1. hydroxylated monoclinic ZrO2(-111), with 4.5 bridging OH per nm², reaction [C4H8O]H* + HfCl4 → [C4H8O]HfCl3* + HCl at a full inhibitor layer of butanal (bound by butanal + H* → C4H9O*; 3.0 per nm²), 1.33 nm² cell: optB88-vdW//r2SCAN+rVV10 (remark: not checked against measurements; the separated products may be too high) energy of the separated products relative to the separated reactants -1.31 eV
2. β-Si3N4, defect pair of P replacing Si and the H interstitial (P_{Si}–H_{i}), charge +1, spin 1/2, about C1 symmetry, nucleus: P with 4 N at 1.65 to 1.66 Å, part of the defect, 3.11 Å from the atom with the most spin: HSE06 (remark: this charge is never the stable one; the isotropic part lacks core polarization) ³¹P isotropic hyperfine interaction a_iso 1.85 MHz, ³¹P anisotropic hyperfine coupling constant b (A∥ = a + 2b) 1.56 MHz
3. amorphous oxide of In and Zn in the atomic ratio 5:1, In atom (with a share of the trapped electrons; neighbours O at 2.09, 2.13, 2.24, 2.30 and 2.48 Å; nearest metal In at 2.82 Å; 5.06 Å from the defect) at interstitial H (charge -1; as a hydroxyl; nearest metals In at 2.4 Å, In at 2.6 Å, In at 2.6 Å, In at 2.9 Å and In at 3.0 Å): LAK on r2SCAN geometries (remark: such values missed their lab check, which had only other elements; a learned potential made the glass; it may ionize in a larger cell; metals trap two of the electrons, and in HSE06 such forms are almost never as stable as charge +1; includes a lasting rearrangement of the glass) indium-115 quadrupolar coupling C_Q 263 MHz, quadrupole asymmetry parameter η 0.65
4. BaCu2As2 (barium copper arsenide) (I4/mmm), r2SCAN structure: r2SCAN+SOC + Boltzmann transport with a constant relaxation time (remark: the same calculation in r2SCAN missed its lab check on Hall coefficients for a constant mean free path) weak-field ordinary Hall coefficient at 295 K with the magnetic field along the a axis 2.94 ×10⁻¹⁰ m³/C, normal Hall coefficient at 295 K in a weak magnetic field parallel to c (negative for n-type conduction) 0.925 ×10⁻¹⁰ m³/C, direction-averaged ordinary low-field Hall coefficient RH at 295 K (negative for electrons) 2.27 ×10⁻¹⁰ m³/C
5. InGaZnO4 (amorphous, quench rate = 3 K/ps), O atom (bonded to 2 Ga and 1 Zn; to 2 Ga and 2 Zn without the defect; 2.79 Å from the defect) at an O vacancy (charge +2; the missing O was bonded to 2 In, 1 Ga and 1 Zn; nearest metals In at 2.4 Å, In at 2.5 Å, Zn at 2.5 Å, Ga at 2.9 Å and Ga at 3.4 Å): r²SCAN (remark: not checked against measurements; a learned potential made the glass; without the cell's charged background, about 0.2 eV higher per unit of positive charge; with the core hole its sign may differ) O 1s binding energy shift in the initial-state approximation, relative to the O mean in the pristine film 0.27 eV, O 1s BE shift (initial state only, same atom, defective minus pristine) -0.55 eV
6. CpH adsorbed on Si-terminated NiSi2(111): r2SCAN+rVV10//rev-vdW-DF2 (remark: the same calculation in rev-vdW-DF2 missed its lab check on binding energies) harmonic Gibbs free energy of adsorption at 10 Pa and 200 °C -0.24 eV, harmonic Gibbs free energy of adsorption at 10 Pa and 300 °C 0.05 eV, harmonic Gibbs free energy of adsorption at 10 Pa and 400 °C 0.33 eV
7. methyl-terminated amorphous SiO2 with residual OH (2.8 Si-CH3 and 1.4 OH per nm²), a model of SiOCH, (2,4-dimethylpentadienyl)(ethylcyclopentadienyl)ruthenium adsorbed, 1.45 nm² cell: r2SCAN+rVV10 (remark: one patch of a glass that a learned potential made; the slab may have a lower form) shortest distance from the molecule's Ru to the surface's H 2.49 Å, net Bader charge on the adsorbed molecule 0.07 e
8. freestanding (001)-oriented monoclinic HfO2 (P21/c) thin film with a thickness of 4 cation layers, in-plane lattice relaxed, with areas as cut, bare: r2SCAN+rVV10 (remark: not checked against measurements; the film left that phase as it relaxed, and what it became depends on the search) mean metal–ligand bond distance ⟨d⟩ in metal layer 1 numbered from the surface and averaged over the two faces 2.060 Å, mean metal–ligand bond distance ⟨d⟩ in metal layer 2 numbered from the surface and averaged over the two faces 2.102 Å
9. clean (10-10) surface of AlN, O atom (bonded to H and C, and to Al of the surface) of intact adsorbed iPrOH, coverage 1.08 per nm²: r2SCAN ΔSCF on r2SCAN+rVV10 geometries (remark: not checked against measurements; at best metastable, as a reacted form is lower) core-level O 1s binding-energy shift (relative to O bonded to H and C in gaseous iPrOH) 0.98 eV, initial-state part of the O 1s shift (relative to O bonded to H and C in gaseous iPrOH) 2.73 eV, final-state (screening) part of the O 1s shift (relative to O bonded to H and C in gaseous iPrOH) -1.75 eV
10. Si-N bond breaking by OH⁻ (aqueous, SiO_xN_y cluster model Si(NHSiH3)(OSiH3)(OH)-NHSiH3), 3 further explicit waters, etchant at 1 mol/L, associative path: LC-ωPBE-D3(BJ)/SMD//B3LYP-D4 (remark: this method missed its lab check) Gibbs energy change ΔG for forming the prereaction complex from the separated reactants at 25 °C 3.9 kJ mol⁻¹, ΔG of TS1 for Si-O bond formation at 25 °C with respect to the separate reactants 47.0 kJ mol⁻¹, Gibbs free energy of the first intermediate (adduct) relative to the separated reactants at 25 °C 6.6 kJ mol⁻¹, TS2 free energy referenced to the free reactants (H-transfer step, T = 25 °C) 42.9 kJ mol⁻¹, free energy of intermediate 2 (an adduct) with respect to the isolated reactants at 25 °C 36.3 kJ mol⁻¹, Gibbs free energy of the product complex relative to the separated reactants at 25 °C -33.2 kJ mol⁻¹
11. Hf0.5Zr0.5O2 in the tetragonal P42/nmc structure with Ba replacing 3.12% of the cations, charge-balanced by vacancies on 1.56% of the O sites, clamped to the polar phase's (111) plane at +3% biaxial strain, in its own lowest orientation, one quasi-random Zr16Hf15BaO63 cell: r²SCAN (remark: not checked against measurements; the tetragonal cell is distorted, and is tetragonal only on average) ε∞ (mean) 4.83
12. ZnSe (zinc selenide) (F-43m), antiphase boundary on (110), after sliding sideways from the ideal structure, with 10×10²⁰ free electrons per cm³: HSE06 on r2SCAN geometries (remark: not checked against measurements; the cell has little or no gap) fault energy per unit area 770 mJ/m²
13. Pt5InAs (platinum indium arsenide) (P4/mmm), r2SCAN structure: r2SCAN+SOC Fermi velocity averaged over the Fermi surface 7.21 ×10⁵ m/s
14. gaseous TiCl4(OMe2), name: tetrachloro(dimethyl ether)titanium: ωB97M-V//ωB97X-D3(BJ) contribution of chlorine 3p atomic orbitals to the molecular orbital that loses an electron on vertical ionization 98 %, r.m.s. radius of the orbital that loses an electron on vertical ionisation 2.1 Å
15. gas-phase reaction MoOF4 + Si(OOH)(OSiH3)3 → Mo(OOSi(OSiH3)3)(OH)F4, second reactant: a molecular model of a hydroperoxide; surface modeled: silica: transition-state theory with Eckart tunneling on ωB97M-V//ωB97X-D3(BJ) (remark: not checked against measurements; another of the model's groups binds in the highest saddle, which may lie too low) log10 of the high-pressure-limit rate constant (cm³ molecule⁻¹ s⁻¹) at 100 °C -28.8, log10 of the high-pressure-limit rate constant (cm³ molecule⁻¹ s⁻¹) at 200 °C -26.4, log10 of the high-pressure-limit rate constant (cm³ molecule⁻¹ s⁻¹) at 300 °C -24.8, log10 of the high-pressure-limit rate constant (cm³ molecule⁻¹ s⁻¹) at 400 °C -23.5
16. amorphous In-Ga-Zn oxide (In:Ga:Zn = 10:1:1), In atom (bonded to 5 O; 2.81 Å from the defect) at interstitial H (charge -1; as a hydroxyl; nearest metals In at 2.6 Å, In at 2.6 Å, In at 2.8 Å, In at 2.9 Å and In at 3.0 Å): r²SCAN (remark: not checked against measurements; a learned potential made the glass; it may ionize in a larger cell; metals trap two of the electrons, and in HSE06 such forms are almost never as stable as charge +1; includes a lasting rearrangement of the glass; without the cell's charged background, about 0.2 eV higher per unit of positive charge; with the core hole its sign may differ) In 1s binding energy shift in the initial-state approximation, relative to the In mean in the pristine film 0.09 eV, In 1s BE shift (initial state only, same atom, defective minus pristine) -0.07 eV
17. bare W(110) surface, reaction OMe* + H* → MeOH (ligand's removal by adsorbed hydrogen; following MeOH → OMe* + H*), 1.13 nm² cell: r2SCAN+rVV10 (remark: not checked against measurements) activation barrier 1.96 eV, reverse activation energy from the adsorbed products 0.20 eV, overall activation energy, largest rise from any state to a later one, with desorption included 2.69 eV
18. CH2CH* → CH2* + CH* on Co/Si-terminated CoSi(100): rev-vdW-DF2 C–C distance at the transition state (breaking bond) 2.10 Å, ν_imag of the transition state (magnitude, slab frozen) 344 1/cm, q_ads(TS), net Bader charge -1.50 e, ΔZPE‡ (forward) -0.10 eV
19. an O vacancy with added 2 H near the interface of amorphous SiO2 on amorphous InGaZnO4, 5.6 Å into the amorphous SiO2 from interface 1: r²SCAN (remark: one site in one model; not checked against measurements) −ΔE for the capture of 2 free H atoms, with q = +2 before and after capture 5.44 eV, −ΔE for the capture of 2 free H atoms, with q = 0 before and after capture 5.12 eV
20. N dangling bond (backed by two Si) near the interface of nitrided SiO2 on Si0.75Ge0.25(110) strained to Si, 0.2 Å into the Si0.75Ge0.25 from interface 2, Fermi level at the VBM of Si0.75Ge0.25, against H2 molecules: HISS (remark: one site in one model; not checked against measurements) E^f (q = -1), H-passivated site as reference 2.63 eV
21. reaction of water with GeH(GeH3)2-H (a cluster model for germanium) that breaks the Ge-H bond in aqueous solution, 2 further explicit waters, in pure water, direct path with no adduct: PBE0-D3(BJ)/SMD//B3LYP-D4 (remark: this method missed its lab check; the change with temperature is unreliable; ωB97M-V's barriers for Ge and SiGe are far above those from measured etch rates) log10 of the pseudo-first-order Eyring rate constant per bond in s⁻¹ at 80 °C in pure water -19.5, log10 of the pseudo-first-order Eyring rate constant per bond in s⁻¹ at 160 °C in pure water -15.1
22. reaction Al(dmap)Cl2* → Al(dmap)Cl* + Cl* on Al/Ni-terminated NiAl(110), dmap: 1-dimethylamino-2-propoxide: optB88-vdW//rev-vdW-DF2 (remark: this method puts whole depositions too far uphill; an adsorbate has partly split) reaction energy at infinite separation of the adsorbed species 0.24 eV
23. Mo2N(001) slab (β phase, Mo/N termination) with N2 adsorbed: optB88-vdW//rev-vdW-DF2 (remark: the same calculation in rev-vdW-DF2 missed its lab check on binding energies) harmonic Gibbs free energy of adsorption at 10 Pa and 200 °C -0.15 eV, harmonic Gibbs free energy of adsorption at 10 Pa and 300 °C 0.10 eV, harmonic Gibbs free energy of adsorption at 10 Pa and 400 °C 0.35 eV
24. electron-attachment-induced fragmentation of vapor-phase WF6 into WF5⁻ and neutral F: PBE0-D3(BJ)//ωB97X-D3(BJ) (remark: not checked against measurements) 0 K thermochemical threshold energy 2.71 eV